First-principles data

1. tetragonal Cu₄PtCo₄ (I4/mmm, tetragonal): MACE-MPA-0 (machine-learned potential) lowest q = 0 optical phonon frequency ν_opt (minus sign if imaginary) 102.8 cm⁻¹
2. tetragonal HfCuN₂ (I4₁/amd, tetragonal): PET-MAD-S 1.6 (machine-learned potential) lowest q = 0 optical phonon frequency ν_opt (minus sign if imaginary) 77.24 cm⁻¹
3. trigonal Hg₂BeMgTe₄ (P3m1, trigonal): r2SCAN meta-GGA lowest q = 0 optical phonon frequency ν_opt (minus sign if imaginary) 16.61 cm⁻¹
4. rhombohedral Hg₃Cd₄S₆Se (R3m, rhombohedral): Stillinger-Weber (force field) lowest q = 0 optical phonon frequency ν_opt (minus sign if imaginary) 28.35 cm⁻¹
5. tetragonal Al₂Mn₂Y (I4/mmm, tetragonal): MACE-MPA-0 (machine-learned potential) (remark: not the ground state) lowest q = 0 optical phonon frequency ν_opt (minus sign if imaginary) 86.89 cm⁻¹
6. monoclinic C₇H₅IO₂ (P2₁, monoclinic), at 4.5 GPa: r2SCAN+D3(BJ) lowest q = 0 optical phonon frequency ν_opt (minus sign if imaginary) 42.44 cm⁻¹
7. monoclinic SnSi₃O₈ (C2, monoclinic), biaxial ε∥ = +1.5%, (001) plane: DFT (PBEsol) lowest q = 0 optical phonon frequency ν_opt (minus sign if imaginary) 66.52 cm⁻¹, mean high-frequency relative permittivity 2.476, static refractive index n(0) averaged over directions 1.574
8. AuCuIn2O2Se2 (P-4m2): MACE-MPA-0 (machine-learned potential) lowest q = 0 optical phonon frequency ν_opt (minus sign if imaginary) -72.31 cm⁻¹
9. TiCoPtAl (F-43m): PET-OMat-S (machine-learned potential) lowest q = 0 optical phonon frequency ν_opt (minus sign if imaginary) 140.3 cm⁻¹
10. Cs3Rb3Bi2 (P3m1): PET-OMAD-S (machine-learned potential) lowest q = 0 optical phonon frequency ν_opt (minus sign if imaginary) 23.32 cm⁻¹
11. trigonal Tl₂TaTi₃C₂ (P3m1, trigonal): PET-MAD-S 1.6 (machine-learned potential) lowest q = 0 optical phonon frequency ν_opt (minus sign if imaginary) 31.23 cm⁻¹
12. orthorhombic FeNiLa₂Si₄ (Amm2, orthorhombic): PET-OMat-S (machine-learned potential) lowest q = 0 optical phonon frequency ν_opt (minus sign if imaginary) 104.8 cm⁻¹